clean Si(111)-2×2 with adatoms, band of the rock of BH2 bonded to Si (one mode per cell) at the reacting site after the step BH3(g) → BH2* + H* (at an adatom and the nearest rest atom (bare Si and bare Si)), 1.5 nm² per periodic cell | r²SCAN+rVV10 (remark: the product may have lower forms) | harmonic frequency 619 1/cm | harmonic wavenumber with deuterium substituted for hydrogen 498 1/cm